{"compound": "a-GaZnO (Ga:Zn = 5:1)", "system": "Ga atom (bonded to 5 O; to 4 O without the defect; 3.37 Å from the defect) at an O vacancy (charge +2; the missing O was bonded to 3 Ga; nearest metals Ga at 2.6 Å, Ga at 2.7 Å, Ga at 2.8 Å, Ga at 3.0 Å and Ga at 3.4 Å)", "method": "LAK on r2SCAN geometries", "remark": "such values missed their lab check; a learned potential made the glass", "gallium-71 quadrupolar coupling C_Q [MHz]": -16.1}
{"compound": "a-InGaO (In:Ga = 1:5)", "system": "Ga atom (bonded to 4 O; 3.22 Å from the defect) at an O vacancy holding one H (charge +1; as H on metal; the missing O was bonded to 1 In and 2 Ga; nearest metals Ga at 1.7 Å, In at 2.1 Å, Ga at 2.3 Å, Ga at 3.2 Å and Ga at 3.4 Å)", "method": "LAK on r2SCAN geometries", "remark": "such values missed their lab check; a learned potential made the glass", "gallium-71 quadrupolar coupling C_Q [MHz]": -6.5}